DFT results

When the recoil ejection of AlF2 from the surface of AlN(0001) with three F for every four top Al atoms (kick along the outward normal to the group AlF2 as a whole with ligands that it shared with its neighbours, which has 3 Al-N and 2 F-Al bonds to the surface and whose Al lies 1.69 Å below the highest atom, 1.00 nm² cell at 0 K) is calculated with r2SCAN meta-GGA, the mean Bader charge of the N bonded to it (before the kick) is -2.36 e.

When a polar tetragonal (P4mm) PbZr0.5Ti0.5O3(001) slab between the (001) faces of two short-circuited rhodium electrodes (16 cation planes thick, ending in (Zr,Ti)O2 below and PbO above, ordered alloy, fcc Rh strained to fit the film, single domain, polarized away from the top interface, planes counted from the interface that the polarization points away from) is calculated with r²SCAN+rVV10 (remark: not checked against measurements; the electrode is strained by up to 6.0%; an interface reacted), the out-of-plane polar cation-anion offset in cation plane 13 is 0.46 Å, the out-of-plane polar cation-anion offset in cation plane 14 is 0.35 Å, the out-of-plane polar cation-anion offset in cation plane 15 is 0.41 Å and the out-of-plane polar cation-anion offset in cation plane 16 is 0.38 Å.

When an O vacancy holding one H (charge 0; as H on metal; the missing O was bonded to 4 In; nearest metals In at 2.4 Å, In at 2.5 Å, In at 2.5 Å, In at 2.5 Å and In at 2.6 Å) in amorphous In2O3 is calculated with LAK on r²SCAN geometries (remark: not checked against measurements; a learned potential made the glass; it may ionize in a larger cell; this form is never the stable one in HSE06), the standard deviation of the whole ESR pattern from In, Ga and H hyperfine splittings is 354.2 mT, the standard deviation of the whole ESR pattern from In, Ga and H hyperfine splittings (without the nucleus that adds most) is 48.1 mT and the participation ratio of the spin (as a share of a cell of about 180 atoms) is 0.044.

When ZrO2 (Pca2₁) ((011) film at -1% biaxial strain, uniform polarization reversal with oxygen crossing the cation planes, through Pbcm) is calculated with r²SCAN+rVV10, the mean travel of the anions relative to the cations is 0.679 Å and the effective charge of an anion over its travel is -2.01 e.

When S on O's site next to Sn on Si's site in alpha-quartz SiO2 in P3221 (in its lowest form at each charge) is calculated with HSE06 hybrid DFT (remark: not checked against measurements), the transition level above valence band (0/-1) is 6.06 eV, the pressure coefficient of the transition level's height above the valence band (0/-1) is 67 meV/GPa and the pressure coefficient of the transition level's depth below the conduction band (0/-1) is 38 meV/GPa.

We ran r²SCAN ΔSCF on r²SCAN+rVV10 geometries on a C atom (in C3H9Si; bonded to 3 H and Si; one of 3 alike) of reacted SiHMe3 (split into C3H9Si (on O) and H (on Ga)) on beta-Ga2O3 (010) (clean surface) (coverage 0.73 per nm²) (remark: not checked against measurements; the surface is metastable, as it has a lower form; other products may be lower) and found that its core-level C 1s binding-energy shift (relative to C bonded to 3 H and Si in gaseous SiHMe3) is -0.16 eV, its initial-state part of the C 1s shift (relative to C bonded to 3 H and Si in gaseous SiHMe3) is 0.78 eV and its final-state (screening) part of the C 1s shift (relative to C bonded to 3 H and Si in gaseous SiHMe3) is -0.94 eV.

We ran LAK ΔSCF on r²SCAN geometries on an In atom (with a share of the trapped electrons; neighbours O at 2.09, 2.12, 2.27 and 2.54 Å; nearest metal Zn at 2.54 Å; 5.04 Å from the defect) at interstitial H (charge -1; as a hydroxyl; nearest metals Zn at 2.3 Å, Zn at 2.4 Å, Zn at 2.5 Å, Zn at 2.6 Å and In at 2.8 Å) in amorphous In-Ga-Zn oxide (In:Ga:Zn = 2:1:3) (remark: not checked against measurements; a learned potential made the glass; metals trap two of the electrons, and in HSE06 such forms are almost never as stable as charge +1; includes a lasting rearrangement of the glass; without the cell's charged background, about 0.2 eV higher per unit of positive charge) and found that its core-level In 3d binding-energy shift (relative to its element's mean in the defect-free film) is -0.49 eV.

We ran HSE06 hybrid DFT on the Ga_As defect near the Al2O3-on-In0.5Ga0.5As(110) interface (3.1 Å into the In0.5Ga0.5As from interface 1, the upper (110) face of In0.5Ga0.5As against Al2O3, at a site bonded to 2 Ga + 2 In) (remark: one site in one model; one charge is only metastable; this method missed its lab check) and found that its vertical level above valence band of In0.5Ga0.5As (charge -1 to -2) is 1.03 eV, its relaxation energy after the vertical transition (charge -1 to -2) is 0.28 eV and its mass-weighted displacement ΔQ between the charge states (-1/-2) is 3.8 amu^½ Å.